First-principles data

Within DFT-r2SCAN, Hf4C2SbTe [P-6m2] is found to have a states at Fermi level with spin-orbit coupling of 0.30 per eV per atom. Ba2RhAuGe [P4/nmm] was studied in DFT-r2SCAN, where its states at Fermi level with spin-orbit coupling equals 0.69 per eV per atom. Within DFT-r2SCAN, Sr2IrCuN [P4/mmm] is found to have a states at Fermi level with spin-orbit coupling of 0.39 per eV per atom. TaAu5 [P-62m] was studied in DFT-r2SCAN, where its states at Fermi level with spin-orbit coupling equals 0.32 per eV per atom. Within r²SCAN+rVV10, KPa2S5 [Immm] is found to have a states at Fermi level with spin-orbit coupling of 0.67 per eV per atom. Ag7Te2S2 [C2/m] was studied in DFT-r2SCAN, where its states at Fermi level with spin-orbit coupling equals 0.40 per eV per atom. Within DFT-r2SCAN, Ti4Pt2Ga5 [P2/m] is found to have a states at Fermi level with spin-orbit coupling of 0.34 per eV per atom. ScZrTe [P4/nmm] was studied in DFT-r2SCAN, where its states at Fermi level with spin-orbit coupling equals 0.65 per eV per atom. Within DFT-r2SCAN, SrRh4Sn2 [P42/mnm] is found to have a states at Fermi level with spin-orbit coupling of 0.46 per eV per atom. Within DFT-r2SCAN, TiWAl6 [P4/mmm] is found to have a states at Fermi level with spin-orbit coupling of 0.24 per eV per atom and a cohesive energy with spin-orbit coupling of 4.53 eV/atom. Within DFT-r2SCAN, Y2Pt6Si [C2/m] is found to have a states at Fermi level with spin-orbit coupling of 0.34 per eV per atom and a cohesive energy with spin-orbit coupling of 5.96 eV/atom. Sr2Pd4Sb3P [P-4m2] was studied in DFT-r2SCAN, where its states at Fermi level with spin-orbit coupling equals 0.45 per eV per atom. ZnNiMnTe3 [P21/m] was studied in r²SCAN+rVV10, where its states at Fermi level with spin-orbit coupling equals 0.35 per eV per atom. Within DFT-r2SCAN, Y2CoIr4Si3 [P-4m2] is found to have a states at Fermi level with spin-orbit coupling of 0.48 per eV per atom and a cohesive energy with spin-orbit coupling of 6.22 eV/atom. BaFeIrAs2 [I-4m2] was studied in DFT-r2SCAN, where its states at Fermi level with spin-orbit coupling equals 0.60 per eV per atom. Within DFT-r2SCAN, BaPt2 [Fd-3m] is found to have a states at Fermi level with spin-orbit coupling of 0.49 per eV per atom. Ba2Mn3Bi2O2 [I4/mmm] was studied in DFT-r2SCAN, where its states at Fermi level with spin-orbit coupling equals 0.08 per eV per atom. Ba6NiAgAu2 [R3] was studied in DFT-r2SCAN, where its states at Fermi level with spin-orbit coupling equals 0.65 per eV per atom. Zr4ZnSb [P4/mcc] was studied in DFT-r2SCAN, where its states at Fermi level with spin-orbit coupling equals 0.84 per eV per atom. Within DFT-r2SCAN, Y6SbO12 [R-3] is found to have a states at Fermi level with spin-orbit coupling of 0.43 per eV per atom. La4PtSn [P21/m] was studied in DFT-r2SCAN, where its states at Fermi level with spin-orbit coupling equals 0.92 per eV per atom. Within DFT-r2SCAN, Pt9SnSb2 [P2/m] is found to have a states at Fermi level with spin-orbit coupling of 0.48 per eV per atom. Ca2Pd4SbAs3 [P-4m2] was studied in DFT-r2SCAN, where its states at Fermi level with spin-orbit coupling equals 0.41 per eV per atom. Within r²SCAN+rVV10, Tl5Br6 [C2/m] is found to have a states at Fermi level with spin-orbit coupling of 0.23 per eV per atom. Within DFT-r2SCAN, Hf2RhPd [C2/m] is found to have a states at Fermi level with spin-orbit coupling of 0.64 per eV per atom. Ba2PtBi2 [C2/m] was studied in r²SCAN+rVV10, where its states at Fermi level with spin-orbit coupling equals 0.58 per eV per atom. Ba3CaPt2 [C2/m] was studied in r²SCAN+rVV10, where its states at Fermi level with spin-orbit coupling equals 0.44 per eV per atom. Within DFT-r2SCAN, Ti2MnCoIr2Ga2 [P-4m2] is found to have a states at Fermi level with spin-orbit coupling of 0.31 per eV per atom. Hf3Zr2Ge4 [P21/c] was studied in DFT-r2SCAN, where its states at Fermi level with spin-orbit coupling equals 0.55 per eV per atom. Ag8AuIn2 [C2/m] was studied in DFT-r2SCAN, where its states at Fermi level with spin-orbit coupling equals 0.26 per eV per atom. Within DFT-r2SCAN, NbWIrPt [Pmmm] is found to have a states at Fermi level with spin-orbit coupling of 0.45 per eV per atom and a cohesive energy with spin-orbit coupling of 6.84 eV/atom. Within r²SCAN+U, KNiOs2O8 [C2/m] is found to have a states at Fermi level with spin-orbit coupling of 0.18 per eV per atom.